| Crystal | System | Functional | Remark | log10(k_f/s⁻¹) at 200 °C | log10(k_f/s⁻¹) at 300 °C | log10(k_f/s⁻¹) at 400 °C |
|---|---|---|---|---|---|---|
| the reaction (CH3)3CNH2* → CH3C(CH2)(CH3)NH2* + H* on Ru(0001) precovered with 2.9 PF3 per nm² | 1.02 nm² cell | harmonic transition-state theory on optB88-vdW//rev-vdW-DF2 | the same calculation in rev-vdW-DF2 missed its lab check on clean surfaces' barriers; may be too fast, as any rise to the separated fragments isn't counted | 4.5 | 5.8 | 6.8 |